Simulation summary

| Compound | Space group | Case | Functional | Remark | Result |
|---|---|---|---|---|---|
| h-boron nitride | P63/mmc, #194 | Be_{B}-B_{N} complex, at the measured lattice, charge 0, spin 1/2, about Cs symmetry, nucleus: B with 2 N at 1.41 to 1.47 Å and 1 B at 1.59 Å, 1.59 Å from the atom with the most spin, mean of 2 alike | r²SCAN on HSE06 geometries | - | CQ(¹¹B) 4.11 MHz; N↑ − N↓ in the atom's Voronoi cell 0.051 electrons |
| OH-covered SiO2 (0001) surface (α-quartz model) with 9.7 silanediol-type hydroxyls per nm², counted as OH | - | etch step (*O)2SiF2 + HF(g) + NH3(g) → (*O)SiF3 + *OH + NH3(g) (HF breaking the Si-O back bond, with NH3 as the proton's relay), 1.44 nm² supercell | r²SCAN+rVV10 | this method missed its lab check on barriers; a barrierless path may exist; a higher saddle may lie on the way; the saddle covers only a later part of the step | activation energy from the adsorbed state 0.96 eV; transition state energy with respect to the separated reactants -0.60 eV |